Computed values

| compound | space group | theory | remark | computed band gap [eV] | experiment |
|---|---|---|---|---|---|
| Bi$_{2}$Ge$_{3}$Te$_{6}$ | No. 160 | HSE06 hybrid DFT | - | 0.00 | Bi2Ge3Te6 (R-3m): band gap 0.24 eV (0 K) |
| Br$_{6}$MnPb | No. 162 | HSE06 hybrid DFT | - | 0.81 | - |
| NaNdTe$_{2}$ | No. 166 | HSE06 hybrid DFT | 4f levels left out | 1.71 | - |
| Ba6P3S | P21/c | r²SCAN+rVV10 | - | 0.00 | - |
| Ir$_{3}$Rh | No. 221 | r2SCAN meta-GGA | - | 0.00 | - |
| Rb2TlErF6 | P21/c | HSE06 hybrid DFT | 4f levels left out | 6.39 | - |
| TlHgPS4 | P2_1/m, No. 11 | HSE06 hybrid DFT | - | 1.99 | - |
| Ca$_{4}$O$_{6}$Pt | No. 167 | HSE06 hybrid DFT | - | 4.20 | - |